Calculated properties

* CoCs2RhS4 (space group Imm2): BEEF-vdW DOS within ~0.4 eV of E_F 0.639 states/eV per atom, spin polarisation near the Fermi level -28.48 %, maximum spin magnetic moment on a single atom 1.232 μB
* Co2Ni3Ru3 (space group Immm): DFT-HSE06 DOS within ~0.4 eV of E_F 0.429 states/eV per atom, spin polarisation near the Fermi level -41.26 %, maximum spin magnetic moment on a single atom 2.157 μB
* Mg3HgO4 (space group P4/nmm): DFT-r2SCAN DOS within ~0.4 eV of E_F 0.036 states/eV per atom
* Co3Rh2Ta3 (space group Amm2): DFT-PBEsol DOS within ~0.4 eV of E_F 0.872 states/eV per atom, Voigt–Reuss–Hill shear modulus 79.67 GPa, Young's modulus (Voigt–Reuss–Hill average) 216.6 GPa, highest Gamma-point phonon wavenumber of the calculated cell 232.8 cm⁻¹, E_mix (ref. Ta3Rh5 and Ta3Co5, both Cmmm) 26.89 meV atom⁻¹, Poisson's ratio ν_H in the Hill approximation 0.359
* C2Co4Ru2ScZr (space group I4/mmm): DFT-HSE06 DOS within ~0.4 eV of E_F 0.257 states/eV per atom, spin polarisation near the Fermi level 29.71 %, maximum spin magnetic moment on a single atom 1.306 μB, E_mix (ref. ScRuCo2C and ZrRuCo2C, both P4/mmm) -50.08 meV atom⁻¹
* AlAsIn3NP2 (space group Pm): SOGGA11 DOS within ~0.4 eV of E_F 0.120 states/eV per atom
* Co6CrMo2Zn3 (space group Cmmm): DFT-HSE06 DOS within ~0.4 eV of E_F 0.473 states/eV per atom
* ordered YMn2Sn1.5Si0.5 (space group Amm2): DFT-r2SCAN (remark: not the ground state) DOS within ~0.4 eV of E_F 0.495 states/eV per atom, spin polarisation near the Fermi level -46.25 %, maximum spin magnetic moment on a single atom 3.884 μB, E_mix (ref. YMn2Si2 and YMn2Sn2, both I4/mmm) 24.67 meV atom⁻¹
* Sc4HfTiIr6 (space group C2/m), +1% biaxial strain in the (100) plane, other dimensions held: DFT-PBEsol DOS within ~0.4 eV of E_F 0.494 states/eV per atom, E_strain 4.439 meV atom⁻¹, average in-plane normal stress (+ tensile, − compressive) 4.319 GPa
* Hf3Al5B (space group R32): DFT-r2SCAN DOS within ~0.4 eV of E_F 0.358 states/eV per atom, highest Gamma-point phonon wavenumber of the calculated cell 476.9 cm⁻¹
* AgCaCuSi2 (space group F222): mBEEF DOS within ~0.4 eV of E_F 0.303 states/eV per atom
* Al5As3GaN3 (space group P3m1): DFT (LDA) DOS within ~0.4 eV of E_F 0.087 states/eV per atom